Simulation summary

| Compound | Space group | Theory | Remark | Highest magnetic moment on any atom [Bohr magnetons] | Saturation magnetic polarisation Js [T] | Modulus of the electron spin polarization P(EF) [%] | Energy of the lowest non-ferromagnetic order relative to the ferromagnetic state [meV per magnetic atom] |
|---|---|---|---|---|---|---|---|
| VWAs4 | C2/m | r²SCAN | the magnetic order is undecided | 0.70 | 0.09 | 26 | 2 |
| Al3FeZr2 | P63/mmc, no. 194 | r²SCAN | - | 2.65 | 0.00 | 0.00 | -115.3 |